Calculated properties

## orthorhombic Ti₃Mo₃Ga₄ (Amm2), substitutional silicon impurity at the gallium site (SiGa) (site 3 of 3), Si doping level: 12.5%
LDA results
electronic density of states near the Fermi level (within about 0.4 eV): 0.477 states/eV per atom

## 9R-ZnS (R3m), (11-20) surface, 7.7 Å film
HSE06 results
ionisation energy: 6.91 eV
measured: ZnS (phase not stated): ionisation energy 7.6 eV

## trigonal RuCo₂ (P3̄m1), (0001) slab, 12.5 Å thick film
vdW-DF-C09 results
electronic density of states near the Fermi level (within about 0.2 eV): 1.638 states/eV per atom
degree of spin polarisation around EF: -22.76 %
maximum site-projected spin moment: 1.480 Bohr magnetons

## Sn2Si3Ge5 (Cm)
PBEsol results
calculated maximum bandgap in the neighbourhood of the Fermi energy: 0.201 eV
calculated energy of the lowest unoccupied state relative to the highest occupied state: 0.201 eV

## cubic molybdenum (Im3̄m), (001) slab, 7.8 Å thick film
r2SCAN+rVV10 results
work function: 4.04 eV
measured: work function 4.5 eV (single crystal, (001) face, thermionic emission)

## Al2PAs (P-4m2), (100) surface, 17.9 Å film
PET-MAD-S 1.6 (machine-learned potential) results
γ_surf: 0.91 J m⁻²

## Sn2GeSi (Fmm2)
LDA results
electronic density of states near the Fermi level (within about 0.2 eV): 0.372 states/eV per atom
⟨vF⟩: 9.304 10⁵ m/s

## cubic KNaSe (F4̄3m), (110) slab, 12.9 Å thick film
PBE results
remark: doubtful: it includes the strain energy of another functional's geometry
γ_surf: 0.21 J m⁻²